{"formula": "fluorinated bixbyite Y2O3(111) surface (3.1 bridging F/nm²)", "case": "surface Y atom (bonded to 5 O and F; 1.2 Å below the surface's top heavy atom; one of 7 alike)", "xc": "PBEsol ΔSCF on r²SCAN+rVV10 geometries", "remark": "its lab check passed, but had no case like this; its calibration, in a metal, may not carry over; less sure for a transition metal in a compound", "Y 3d5/2 binding energy (referenced to the vacuum level, calibrated to one measured line) [eV]": 161.28}
{"formula": "α-cristobalite SiO2(101) slab with single (Q3) silanols at a coverage of 4.9 nm⁻²", "case": "Y atom (bonded to 15 C, and to O of the surface) of intact adsorbed YCp3, coverage 0.61 per nm²", "xc": "HSE06 ΔSCF on r²SCAN+rVV10 geometries", "remark": "its lab check passed, but had no case like this; its calibration, in a metal, may not carry over; less sure for a transition metal in a compound", "Y 3d5/2 XPS binding energy referred to the vacuum level of the surface before adsorption and calibrated to a single measured peak [eV]": 162.16}